WC gives In substituting for Ge in La2Mn3Ir3Ge4 (P2/m) (25% In) a density of states within about 0.4 eV of the Fermi level of 0.670 states/eV per atom, a spin polarisation near the Fermi level of -39.12 %, a net spin moment of the cell of 7.683 μB and a largest spin moment on one atom of 2.765 μB.
r2SCAN predicts that neutral interstitial Ga (Ga(i)) in MAX-phase Nb2GaC (32-site supercell) has a density of states within about 0.4 eV of the Fermi level of 0.388 states/eV per atom.
optB88-vdW gives Sn replacing Bi (Sn(Bi)) in BiTaS4 (P-6m2, hexagonal) (sublattice concentration 1/4) a density of states within about 0.4 eV of the Fermi level of 0.591 states/eV per atom.
PBEsol predicts that Zr2CS MAX phase (P6_3/mmc, hexagonal) has a density of states within about 0.4 eV of the Fermi level of 0.215 states/eV per atom.
PBEsol predicts that As replacing Ge (As(Ge)) (next to 1 Si and 3 Sn) in Sn2SiGe3 (P3m1, trigonal) (sublattice concentration 1/12) has a density of states within about 0.4 eV of the Fermi level of 0.157 states/eV per atom.
PBEsol predicts that neutral interstitial Pd (Pd(i)) in PdNiSi4 (R-3m, rhombohedral) (24-site supercell) has a density of states within about 0.4 eV of the Fermi level of 0.349 states/eV per atom.
PBE predicts that TaNb5N6 (R32) has a density of states within about 0.4 eV of the Fermi level of 0.116 states/eV per atom.
WC gives Nb substituting for Zr in ZrCuSiAs (P4/nmm) (1 in 8) a density of states within about 0.4 eV of the Fermi level of 0.236 states/eV per atom.
PBE predicts that a neutral H interstitial in RuZnB4 (Pmm2) (24-atom cell) has a density of states within about 0.4 eV of the Fermi level of 0.324 states/eV per atom.
PBEsol predicts that Si replacing Al (Si(Al)) in Ag6AlBi (Pmm2, orthorhombic) (sublattice concentration 1/4) has a density of states within about 0.4 eV of the Fermi level of 0.283 states/eV per atom.
SCAN predicts that YNb2V4Sn6 (C222) has a density of states within about 0.4 eV of the Fermi level of 0.519 states/eV per atom.
r²SCAN+rVV10 gives TaHf5CN5 (P3m1) a density of states within about 0.4 eV of the Fermi level of 0.269 states/eV per atom.